DFT results

STe(011) slab (space group #1), half a plane of Te termination above S by r²SCAN+rVV10 -> average surface energy of the two slab faces 0.27 J/m^2, average isotropic surface stress (positive = tensile) 0.3 N/m
CaF₆Ti(111) slab (space group #225), half a plane of Ca termination above 3 F by DFT-r2SCAN -> theoretical surface electronic gap 5.16 eV
AgAuO2 (space group P21/c), Sr on Ag's site, in equilibrium with the phases into which the crystal would decompose by r²SCAN with HSE06 band edges -> ΔE_f(q = +1) with the Fermi energy at the VBM 0.80 eV, ΔE_f(q = 0) with the Fermi energy at the VBM 2.53 eV
2H-Se₂W, neutral Se vacancy (V_Se), Se-rich by r²SCAN+rVV10 -> unrelaxed defect formation energy 3.44 eV, change in total magnetic moment 0.0 Bohr magnetons